Computed values

Formula  Space group  System  Method  Formation enthalpy [eV atom⁻¹]
Mo9Ta4Sb2As2  No. 12  spin polarisation off  DFT-r2SCAN  -0.15
Zr4O6(OH)4·H2O  No. 15  -  DFT-r2SCAN  -2.55
PtPdSe2  No. 84  -  DFT-r2SCAN  -0.39
AlLaSrGeO6  No. 82  -  DFT-r2SCAN  -3.04
Pd3MgB  No. 221  -  DFT-r2SCAN  -0.45
MoNbAs2S4  No. 14  -  DFT-r2SCAN  -0.79
GaZn3AgS5  No. 1  -  DFT-r2SCAN  -0.83
AlSbO4 (aluminium antimonate)  No. 109  -  DFT-r2SCAN  -2.31